DFT results

DFT (r2SCAN) gives C diffusion along the coincidence interface of Rh(111) with O-terminated α-quartz SiO2(0001) (matched at 13:4 surface cells, rotated by 13.9°, SiO2 strained by -1.5% and -1.5%) (remark: this method missed its lab check; an idealized interface) an Arrhenius activation energy for diffusion along [-101], including any point-defect formation term of 1.15 eV, an Arrhenius activation energy for diffusion along [1-21], including any point-defect formation term of 1.15 eV, an activation energy difference relative to bulk diffusion, along the easiest direction of -0.46 eV and a Q<sub>gb</sub> − Q<sub>v</sub> + E<sub>seg</sub> (minimum over directions, E<sub>seg</sub> < 0 for segregation) of -1.27 eV. RPBE gives Cu self-diffusion along the Σ3 (112)[1-10] symmetric tilt grain boundary in fcc Cu (remark: the same calculation in r2SCAN missed its lab check) an Arrhenius activation energy for diffusion along [1-10], including any point-defect formation term of 0.99 eV, an Arrhenius activation energy for diffusion along [11-1], including any point-defect formation term of 1.24 eV and an activation energy difference relative to bulk diffusion, along the easiest direction of -0.70 eV. DFT (PBEsol) gives Rh self-diffusion along the Σ9 (114)[1-10] symmetric tilt grain boundary in fcc Rh (remark: the same calculation in r2SCAN missed its lab check) an Arrhenius activation energy for diffusion along [1-10], including any point-defect formation term of 2.48 eV, an Arrhenius activation energy for diffusion along [22-1], including any point-defect formation term of 2.93 eV and an activation energy difference relative to bulk diffusion, along the easiest direction of -1.59 eV. DFT (r2SCAN) predicts that Al self-diffusion along the Σ3 (111)[1-10] symmetric tilt grain boundary in fcc Al (remark: this method missed its lab check) has an Arrhenius activation energy for diffusion along [1-10], including any point-defect formation term of 1.43 eV, an Arrhenius activation energy for diffusion along [11-2], including any point-defect formation term of 1.43 eV and an activation energy difference relative to bulk diffusion, along the easiest direction of -0.09 eV. DFT (PBEsol) gives Al diffusion along the coincidence interface of Cu(111) with N-terminated WC-type TaN(0001) (matched at 4:3 surface cells, rotated by 30°, TaN strained by -0.6% and -0.6%) (remark: the same calculation in r2SCAN missed its lab check; an idealized interface) an Arrhenius activation energy for diffusion along [-101], including any point-defect formation term of 1.10 eV, an Arrhenius activation energy for diffusion along [1-21], including any point-defect formation term of 1.10 eV, an activation energy difference relative to bulk diffusion, along the easiest direction of -0.88 eV and a Q<sub>gb</sub> − Q<sub>v</sub> + E<sub>seg</sub> (minimum over directions, E<sub>seg</sub> < 0 for segregation) of -1.57 eV. DFT (r2SCAN) gives C diffusion along the bcc Nb Σ3[1-10](111) STGB (remark: this method missed its lab check; a lower structure of the clean boundary exists) an Arrhenius activation energy for diffusion along [1-10], including any point-defect formation term of 1.34 eV, an Arrhenius activation energy for diffusion along [11-2], including any point-defect formation term of 1.39 eV, an activation energy difference relative to bulk diffusion, along the easiest direction of -0.05 eV and a Q<sub>gb</sub> − Q<sub>v</sub> + E<sub>seg</sub> (minimum over directions, E<sub>seg</sub> < 0 for segregation) of -0.58 eV. RPBE gives Se diffusion in bulk fcc Ag (remark: the same calculation in r2SCAN missed its lab check) an activation energy of diffusion, E<sub>a</sub>, with any defect formation energy included of 0.97 eV. RPBE gives Cu diffusing along the (10-13)[1-210] STGB of hcp Ru (remark: the same calculation in r2SCAN missed its lab check) an Arrhenius activation energy for diffusion along [1-210], including any point-defect formation term of 2.90 eV, an Arrhenius activation energy for diffusion along [30-3-2], including any point-defect formation term of 4.56 eV, an activation energy difference relative to bulk diffusion, along the easiest direction of -1.53 eV and a Q<sub>gb</sub> − Q<sub>v</sub> + E<sub>seg</sub> (minimum over directions, E<sub>seg</sub> < 0 for segregation) of -2.09 eV. DFT (r2SCAN) predicts that Mo self-diffusion in bulk bcc Mo (remark: this method missed its lab check) has an activation energy of diffusion, E<sub>a</sub>, with any defect formation energy included of 4.42 eV. RPBE predicts that Cu self-diffusion along the coincidence interface of Cu(111) with N-terminated TiN(111) (matched at 4:3 surface cells, rotated by 30°, TiN strained by -2.4% and -2.4%) (remark: the same calculation in r2SCAN missed its lab check; an idealized interface; may depend on the cell's width) has an Arrhenius activation energy for diffusion along [-101], including any point-defect formation term of 0.51 eV, an Arrhenius activation energy for diffusion along [1-21], including any point-defect formation term of 0.51 eV and an activation energy difference relative to bulk diffusion, along the easiest direction of -1.18 eV. DFT (PBEsol) predicts that Ir self-diffusion along the coincidence interface of Ir(111) with N-terminated TiN(111) (matched at 16:13 surface cells, rotated by 13.9°, TiN strained by 0.8% and 0.8%) (remark: the same calculation in r2SCAN missed its lab check; an idealized interface) has an Arrhenius activation energy for diffusion along [-101], including any point-defect formation term of 1.59 eV, an Arrhenius activation energy for diffusion along [1-21], including any point-defect formation term of 1.59 eV and an activation energy difference relative to bulk diffusion, along the easiest direction of -3.11 eV.